Formula, Space group, Case, Method, Remark, Result
CuAl2, I4/mcm, "free-standing 0.8 nm thick (100) film, 8 atomic layers, both faces Al-terminated and cut 1.09 Å above the next Al layer, with 3.5 H atoms/nm² adsorbed in an ordered layer on the top face, 300 K, current along [001]", r2SCAN, not checked against measurements, ballistic conductance per unit width for a Fermi level shift of -0.2 eV 7.62 G₀/nm; ballistic conductance per unit width for a Fermi level shift of -0.1 eV 7.40 G₀/nm; ballistic conductance per unit width for a Fermi level shift of +0.1 eV 6.77 G₀/nm; ballistic conductance per unit width for a Fermi level shift of +0.2 eV 6.84 G₀/nm
"cleavage of hydrogen from surface-bound CHNH2, with CNH2 and H both staying adsorbed, on NiAl(100) terminated by aluminum", -, -, rev-vdW-DF2, not checked against measurements, "surface reaction energy ΔE, each adsorbate in its own cell 0.57 eV"
beta-silicon nitride, "P6_3/m, hexagonal", "Bi incorporated on the Si sublattice (BiSi), charge -1, Bi relaxed off the site, like an interstitial beside a vacancy, no free-carrier scattering, 1e20 defects/cm³", PBEsol (partly with r²SCAN force constants) + T-matrix and Boltzmann transport, the same calculation in r2SCAN missed its lab check on dopants that give free carriers; this method makes the pure crystal's conductivity far too high, mean phonon-defect scattering rate τ⁻¹ at 2 THz from the mass perturbation VM alone 13 ns⁻¹; mean phonon-defect scattering rate τ⁻¹ at 3 THz from the mass perturbation VM alone 180 ns⁻¹; mean phonon-defect scattering rate τ⁻¹ at 4 THz from the mass perturbation VM alone 500 ns⁻¹; mean phonon-defect scattering rate τ⁻¹ at 6 THz from the mass perturbation VM alone 120 ns⁻¹; mean phonon-defect scattering rate τ⁻¹ at 8 THz from the mass perturbation VM alone 78 ns⁻¹; mean phonon-defect scattering rate τ⁻¹ at 12 THz from the mass perturbation VM alone 67 ns⁻¹
monoclinic zirconium dioxide, -, "Ga–N defect pair (GaZr–NO), charge +3, spin 1/2, on the O site with 3 Zr at a mean 2.09 Å, about C1 symmetry, nucleus: Zr with 6 O at 2.00 to 2.29 Å and 1 N at 2.79 Å, 2.79 Å from the atom with the most spin", PBEsol on HSE06 geometries, the isotropic part is numerically unsure by about 3 MHz; the isotropic part lacks core polarization, a_iso(⁹¹Zr) 4.74 MHz